Simulation summary

At the ωB97M-V//ωB97X-D3(BJ) level, the gas-phase dissociation W(NtBu)(NMe2)2⁺ → W(NtBu)(NMe2)⁺ + NMe2 (remark: not checked against measurements; a ground state's spin is unsure; spin-contaminated) shows a dissociation energy at 0 K of 4.49 eV.

At the HSE06 on r²SCAN geometries level, an O atom (neighbours Ga at 1.84 Å (which has 4 O), Ga at 1.84 Å (3 O), Zn at 2.24 Å (6 O); 3.64 Å from the defect) at an O vacancy (charge +1; the missing O was bonded to 2 Ga and 1 Zn; nearest metals Zn at 1.9 Å, Ga at 2.1 Å, Ga at 2.3 Å, Ga at 3.5 Å and Zn at 3.8 Å) in amorphous gallium zinc oxide with an atomic Ga:Zn ratio of 2:1 (remark: not checked against measurements; a learned potential made the glass; this form is never the stable one in HSE06) shows an isotropic ¹⁷O hyperfine coupling of -26.5 MHz, a principal ¹⁷O hyperfine value (smallest in size) of -14.5 MHz, a principal ¹⁷O hyperfine value (middle in size) of -15.2 MHz and a principal ¹⁷O hyperfine value (largest in size) of -49.8 MHz.

At the PBEsol ΔSCF on r²SCAN+rVV10 geometries level, a surface Ta atom (bonded to 5 N, and to Cl of the adsorbate; 0.7 Å below the adsorbate-free surface's top heavy atom; one of 2 alike) beside intact adsorbed MoO2Cl2 on bare cubic TaN(100), distorted (coverage 0.65 per nm²) (remark: its lab check passed, but had no case like this; the thin slab distorts; the surface is metastable, as it has a lower form; the slab is probably too thin, so it may be 0.4 eV off) shows a core-level Ta 4f7/2 binding-energy shift (relative to the substrate's own line) of 0.04 eV.

At the HSE06 ΔSCF on r²SCAN+rVV10 geometries level, a C atom (in C4H12NSi; bonded to 3 H and C; one of 3 alike) of reacted SiH2(NHtBu)2 (split into C4H12NSi (on Hf and O) and C4H10N (on Hf)) on bare monoclinic HfO2(-111) (coverage 0.76 per nm²) (remark: not checked against measurements; other products may be lower) shows a core-level C 1s binding-energy shift (relative to C bonded to 3 H and C in gaseous SiH2(NHtBu)2) of 0.32 eV.